First-principles data

crystal; space group; system; method; remark; result
Si40O70 model of amorphous SiOₓ with x = 1.75; -; reaction Si-O + NH3 → Si-NH2 + H-O of one molecule with one Si-O bond, attack on the Si of an SiO4 unit at one 1.63 Å bond chosen for a low saddle point, leaving O shared by 2 Si with a bridging angle of 140°; transition-state theory on r2SCAN+rVV10; "not checked against measurements; the glass is a bond-switching model; may be several orders of magnitude too high; no tunnelling or back reaction"; "log₁₀ of the elementary-step rate constant in s⁻¹ once the molecule has reached the bond, at 25 °C -2.8; reaction rate per bond at 25 °C in equilibrium with a gas reservoir at 1 bar (log10 of the value in s⁻¹) -2.9"
intermediate in the aqueous cleavage of the Si-O bond of Si(OH)3-OC2H5 (a cluster model of deposited SiO2) by F⁻; -; "3 further explicit waters, etchant at 1 mol/L, associative path; at this point: adduct"; ωB97M-V/SMD//B3LYP-D4; -; "Wiberg bond order between the central Si and the leaving O 0.52; charge of the central Si in Knizia's intrinsic atomic orbital scheme 1.89 e; intrinsic atomic orbital (IAO) charge of the departing oxygen -0.72 e; bond order (Wiberg) of the new Si–F linkage 0.47"
H-passivated Si(100)-2×1 surface made up of H–Si–Si–H dimers; -; band of the bend of SiH bonded to three Si (4 modes per cell) at the reacting site before the step Si-H* + HfI4 → Si-HfI3* + HI, slab model with a cell area of 1.2 nm²; r2SCAN+rVV10; "not checked against measurements; this method's intensities are noisy on Si and Ge, and weak ones by twofold or more"; infrared intensity per cell for polarization perpendicular to the surface 1.1 km/mol
clean (110) surface of tungsten; -; "MoCl5 adsorbed on a full inhibitor layer of butylamine (bound by BuNH2 → C4H10N* + ½ H2; 6.1 per nm²), less one molecule per cell,, in-plane cell area 1.48 nm², pressure of the gas 10 Pa"; transition-state theory on rev-vdW-DF2//r2SCAN+rVV10; "not checked against measurements; it binds more strongly between the inhibitors; the adsorbed precursor is ionized, so this holds only at about one per cell; with estimated vibrations"; log10 θeq of the intact molecule at 400 °C, neglecting reactions -2.8
hydroxylated ZrO2(-111) in the monoclinic phase, with 4.5 bridging OH/nm²; -; reaction O-H* + Mo(NMe2)4 → O-Mo(NMe2)3* + HNMe2 (Mo(NMe2)4 = tetrakis(dimethylamido)molybdenum), 1.33 nm² periodic slab model; r2SCAN+rVV10; its electronic state is in doubt; "QTAIM charge of the reacting H atom at the transition state 0.55 e; QTAIM charge of the reacting Mo atom at the transition state 1.90 e; QTAIM charge of the reacting N atom at the transition state -1.16 e"
beta-Si3N4; P63/m; Y on Si's site, charge -2, spin 1/2, about Cs symmetry, nucleus: Si with 4 N at 1.71 to 1.74 Å, 4.63 Å from the atom with the most spin; PBEsol on HSE06 geometries; this charge is never the stable one; net unpaired spin inside the atomic Voronoi polyhedron 0.026 electrons
biaxially strained (+1.5%) clean Si(001)-(2×1); -; "reaction In (second layer) + Si (top layer) → In (top layer) + Si (second layer) (direct exchange between the top two layers; the two bonded atoms swap places directly, with no adatom or vacancy to help), 2.44 nm² simulation cell"; rev-vdW-DF2//r2SCAN+rVV10; not checked against measurements; "barrier height 0.96 eV; reverse barrier 1.51 eV"
gaseous SnCl⁻; -; anion of: tin monochloride; ωB97M-V//ωB97X-D3(BJ); -; 2S+1 (ground state) 3
amorphous SiO2 with 4.1 OH/nm²; -; "MoO2Cl2 adsorbed on a full inhibitor layer of CF3COOH (bound by CF3COOH + OH* → C2O2F3* + H2O; 3.4 per nm²), less one molecule per cell,, 1.45 nm² periodic slab model"; HSE06-D3(BJ)//r2SCAN+rVV10; "not checked against measurements; one patch of a glass that a learned potential made; the slab has a lower form"; adsorption energy of the intact molecule, negative when bound -0.77 eV
In-Ga-Zn oxide (amorphous, 1:1:2 metal atomic ratio); -; "Ga atom (bonded to 4 O; 2.91 Å from the defect) at interstitial H (charge +1; as a hydroxyl; nearest metals In at 2.5 Å, In at 2.6 Å, Zn at 2.7 Å, In at 2.8 Å and Zn at 2.8 Å)"; LAK on r2SCAN geometries; "such values missed their lab check; a learned potential made the glass; the sign means little, as η is near 1"; C_Q(⁷¹Ga) 13.2 MHz
clean TiN(100) surface; -; full inhibitor layer of CF3COOH (bound by CF3COOH → C2O2F3* + ½ H2), surface cell area 1.78 nm², 5.6 molecules nm⁻²; r2SCAN+rVV10; -; "average length of the O–Ti bonds anchoring the molecules to the surface 2.05 Å; mean qB of the largest adsorbed fragment of each molecule -0.69 e; dipole moment change per cell with respect to the uninhibited surface (positive end outward = positive) -2.94 e Å"
(101)[010] symmetric tilt grain boundary in C11b WSi2; -; pulled along its normal at 0 K with the lateral lattice held, 24-site bicrystal 3.2 Å across at its narrowest with boundaries 12 Å apart; GGA-PBEsol; not checked against measurements; change in the ideal tensile strength from the perfect crystal's (that being pulled the same way in its smallest cell) -11.9 %
FSG (SiOF) with 7 at.% F (modeled as Si36F8O68); -; one H2 molecule, most stable site in a single supercell, center 3.13 Å from the nearest unperturbed host atom, shortest guest–host distance d(H–O) = 2.97 Å, static; r2SCAN+rVV10; the glass is a bond-switching model; "molecular Bader charge 0.01 e; bond length of the molecule 0.746 Å; maximum atomic displacement of the glass 0.03 Å; glass deformation energy E_def 0.00 eV"
second intermediate in the aqueous cleavage of the Ge-Ge bond of GeF3-GeH3 (a cluster model of germanium) by HF2⁻; -; "3 further explicit waters, etchant at 1 mol/L, associative path; at this point: adduct"; B3LYP-D4/C-PCM; -; distance between the central Ge and the leaving Ge 2.451 Å
Zr5AlSn3; P63/mcm, #193; r2SCAN-relaxed structure; GGA-PBEsol; -; "resistivity–mean free path product for transport along a, constant-λ approximation 39.6 ×10⁻¹⁶ Ω m²; ρλ along the c axis at constant λ 11.5 ×10⁻¹⁶ Ω m²; resistivity × mean free path (constant MFP, based on direction-averaged conductivity) 21.9 ×10⁻¹⁶ Ω m²"
B4 ZnO; -; Hf interstitial, lowest-energy state along the hop path; HSE; not checked against measurements; "relaxation volume for q = +4, EF at the VBM 30.4 Å³; charge-state +4 relaxation volume, Fermi level pinned to the conduction band edge 40.7 Å³"
reaction Ru(cyclo[CH2CHCHCHCHCH])(CO)3* → Ru(CO)3* + cyclo[CH2CHCHCHCHCH]* on Ru/Si-terminated CsCl-type RuSi(110); -; -; rev-vdW-DF2; this method puts whole depositions too far uphill; reaction energy for separately adsorbed reactants and products -0.72 eV
a-SiCN:H (39 at.% H, Si36N22C28H54); -; reaction Si-H + CH3OH → Si-OCH3 + H2 of one molecule with one Si-H bond, attack at Si bearing 2 H and 2 C, leaving H attached to 1 Si, one 1.49 Å bond chosen as representative; transition-state theory on r2SCAN+rVV10; "not checked against measurements; the glass is a bond-switching model; may be several orders of magnitude too high; no tunnelling or back reaction"; "log₁₀ of the elementary-step rate constant in s⁻¹ once the molecule has reached the bond, at 25 °C -17.2; reaction rate per bond at 25 °C in equilibrium with a gas reservoir at 1 bar (log10 of the value in s⁻¹) -17.3"
pristine (0001) facet of Ru; -; ordered monolayer of the alkyne C8H6 (R-C≡CH → RCC* + ½ H2, R = phenyl); optB88-vdW on rev-vdW-DF2 geometries; this kind of calculation missed its lab check; packing density with the lowest energy per molecule among 3.17, 3.97 and 4.54 3.97 molecules/nm²
F atom loss from gaseous SeOF4 to form SeOF3; -; -; r2SCAN-D4//ωB97X-D3(BJ); not checked against measurements; bond dissociation energy D_0 2.94 eV
H_i defect in amorphous In-Ga-Zn oxide, cation ratio In:Ga:Zn = 2:1:2; -; -1 charge state, OH with O bonded to Zn×2 (1.96/2.28 Å) and In (2.53 Å), d(H···O) = 2.36 Å to the next O; r²SCAN; "a learned potential made the glass; this method's wavenumbers just missed their lab check"; "harmonic vibrational frequency of the O-H stretch 3643 cm⁻¹; interatomic distance of the O–H bond 0.968 Å; Bader charge of H 0.52 e"
In-Ga-Zn oxide (amorphous, 2:1:1 metal atomic ratio); -; "O atom (bonded to 4 In; 2.78 Å from the defect) at interstitial H (charge +1; as a hydroxyl; nearest metals Zn at 2.5 Å, In at 2.7 Å, In at 2.8 Å, In at 3.2 Å and In at 3.2 Å)"; LAK on r2SCAN geometries; "such values missed their lab check; a learned potential made the glass"; ¹⁷O quadrupolar coupling constant C_Q -2.10 MHz
monoclinic Ga2O3; -; missing Ga atom, charge +1, spin 1, on the Ga site with 4 O at a mean 1.84 Å, about C1 symmetry, nucleus: Ga with 6 O at 1.90 to 2.12 Å, 1.97 Å from the atom with the most spin; r2SCAN on HSE06 geometries; "a lower, rearranged state exists; the state is in doubt; the isotropic part lacks core polarization; in a test radical the isotropic part was over 25% off the all-electron value"; "isotropic hyperfine parameter a(⁶⁹Ga) -43.6 MHz; axial hyperfine coupling constant b of ⁶⁹Ga (with A∥ = a + 2b) -0.55 MHz"
tetragonal (P42/nmc) Hf0.5Zr0.5O2 with Fe on 18.8% of the cation sites and compensating vacancies on 4.69% of the O sites; -; stress-free, one quasi-random Hf13Zr13Fe6O61 cell; r2SCAN+rVV10; the tetragonal cell is distorted, and is tetragonal only on average; "ρ 7.590 g/cm3; effective infrared-active mode frequency 265 cm⁻¹"
SiCl4 on hydroxylated anatase TiO2(001) with 4.7 terminal OH per nm²; -; undissociated, 0.78 molecules/nm²; RPBE-D3//r2SCAN+rVV10; "not checked against measurements; the real surface's reconstruction is left out"; adsorbate binding energy Eb (more negative = stronger binding) -0.19 eV
Rh(C2H5)F5 + H → RhF5 + C2H6 reaction with all species adsorbed on Rh(111); -; -; rev-vdW-DF2; this method puts whole depositions too far uphill; reaction energy for separately adsorbed reactants and products -0.42 eV
BH on the (111) surface of copper; -; -; RPBE//rev-vdW-DF2; the same calculation in rev-vdW-DF2 missed its lab check; ΔEf [BH3(g)/H2(g) reference] -0.01 eV
rock salt YP; -; r2SCAN-relaxed structure; PBEsol + Boltzmann transport with a constant mean free path; the same calculation in r2SCAN missed its lab check; ordinary RH at 295 K (low-field limit, negative if electron-like) -8.74 ×10⁻¹⁰ m³/C
added Ru atom in a-Y2Si2O7; -; charge +2 e, most stable site in each amorphous cell, cell-averaged; r²SCAN; "this method missed its lab check; a learned potential made the glass"; minimum interatomic distance to Ru 1.98 Å
SiI3N(CH3)2* on Si-terminated TiSi(210) (cell axes b < c < a); -; -; optB88-vdW//rev-vdW-DF2; the same calculation in rev-vdW-DF2 missed its lab check on binding energies; "harmonic free energy of adsorption at 10 Pa and 200 °C -0.03 eV; harmonic free energy of adsorption at 10 Pa and 300 °C 0.26 eV; harmonic free energy of adsorption at 10 Pa and 400 °C 0.55 eV"
an O vacancy holding two H in amorphous In-Ga-Zn oxide (In:Ga:Zn = 3:1:2); -; mean over sites; HSE06 (relaxed in HSE06); "a learned potential made the glass; not checked against measurements; in r2SCAN it would probably ionise first at some sites; a larger cell would probably lower r2SCAN's barrier at most sites"; lowest energy barrier for two metal-bonded hydrogen atoms to combine into H2 in a single hop (charge state 0) 1.15 eV
glassy InGaZnO4; -; "O atom (of a hydroxyl; neighbours Ga at 1.89 Å (which has 4 O), Zn at 2.01 Å (5 O); H at 0.971 Å; 0.97 Å from the defect) at interstitial H (charge +1; as a hydroxyl; nearest metals Zn at 2.2 Å, Ga at 2.4 Å, In at 2.7 Å, Ga at 2.8 Å and In at 2.9 Å)"; HSE06 on r2SCAN geometries; "such values missed their lab check; a learned potential made the glass"; "¹⁷O quadrupolar coupling constant C_Q -6.43 MHz; η (EFG) 0.52"